Simulation summary

DFT-r2SCAN run on (001) tetragonal ordered NaBr0.2I0.8 surface (No. 139), 15.8 Å film finished: surface energy = 0.13 J/m²
r2SCAN+rVV10 run on rhombohedral Al4NiIrRu2 (No. 166) finished: density of states within about 0.4 eV of the Fermi level = 0.184 states/eV per atom
DFT (LDA) run on inverse Heusler CoFe2Ge, cobalt-site palladium (Pd_Co), 1 in 8 finished: density of states within about 0.4 eV of the Fermi level = 0.785 states/eV per atom, spin polarisation near the Fermi level = -22.05 %, net spin moment of the cell = 39.08 μB, largest spin moment on one atom = 2.501 μB
DFT-r2SCAN run on orthorhombic strontium hafnium oxide (No. 63) finished: calculated widest gap near the Fermi level = 4.582 eV, calculated gap between filled and empty levels = 4.582 eV; vs experimental value: SrHfO3 (cubic perovskite, Pm-3m): band gap 6.1 eV